Simulation summary

formula	space group	system	functional	remark	result
gas-phase dissociative electron attachment e⁻ + HfCl(NMe2)2 → Hf(NMe2)2 + Cl⁻	-	-	r2SCAN-D4//ωB97X-D3(BJ)	not checked against measurements	0 K thermochemical limit for the reaction 2.03 eV
GaN (hexagonal, P63mc) with 6.25% Ge occupancy on the Ga site (2.7×10²¹ cm⁻³)	-	non-SOC calculation, ordered array of neutral impurities, host at its undoped r2SCAN lattice constants	TASK on r2SCAN geometries	the same calculation in HSE06 missed its lab check	calculated doped-minus-undoped band gap difference using the host-like band edges -0.244 eV
O/Rh(100) penetration TS	-	adsorbed oxygen at 10.4 atoms per nm² (6 per cell), only the most loosely bound atom going subsurface, between its most favorable sites on the surface and at most 2.15 Å below it	rev-vdW-DF2	the layer reconstructs the surface, and other reconstructions may be lower	O local-mode frequency, lower of two normal to the migration path, host frozen 564 cm⁻¹; wavenumber ν̃ of the higher of two localised O modes across the path in a static lattice 680 cm⁻¹
monoclinic ZrO2	P21/c	Rh on Zr's site, net spin 1 μB at charge -4 and 0 μB at charge -5, in a metastable form at charge -5	r2SCAN	one charge is never the lowest (negative U); it has rearranged away from the named sites; one charge would lose its carrier to a band	ΔQ (-4/-5) 8.74 amu^½ Å; maximum atomic displacement between charge states -4 and -5 0.76 Å